Calculated properties

Task: estimate the r²SCAN result for Zn2MgF6 (No. 136).
Answer: vibrational contribution to the free energy at 50 K 52 meV/atom, vibrational contribution to the free energy at 100 K 50 meV/atom, vibrational contribution to the free energy at 200 K 39 meV/atom, vibrational contribution to the free energy at 298 K 20 meV/atom, vibrational contribution to the free energy at 600 K -78 meV/atom and vibrational contribution to the free energy at 1000 K -266 meV/atom

Task: estimate the r²SCAN result for KErW2O8 (C2/c) (at 600 K).
Answer: lattice thermal conductivity κL 1.6 W/(m·K), lattice thermal conductivity without isotope scattering 1.6 W/(m·K), phonon thermal conductivity for a grain size of 100 nm 1.4 W/(m·K), lattice thermal diffusivity 0.53 mm²/s, CV 2.93 MJ/(m³ K) and anharmonic phonon linewidth as a percentage of phonon frequency (weighted by heat capacity) 4.4

Q: What does r²SCAN give for Li2GeF6 (No. 150)?
A: The refractive index n⊥ for polarisation normal to c is 1.432 and the refractive index for light polarized along the c axis is 1.419.

Task: estimate the r²SCAN result for C54-TiSi2.
Answer: thermal expansion coefficient along the a axis at 300 K 9.7 ppm/K, αb (300 K) 11.0 ppm/K and αc(300 K) 8.0 ppm/K
When it is measured, the linear thermal expansion coefficient is 10.4 10⁻⁶/K (orthorhombic) and the linear thermal expansion coefficient is 10.7 10⁻⁶/K (orthorhombic, 273 to 1273 K).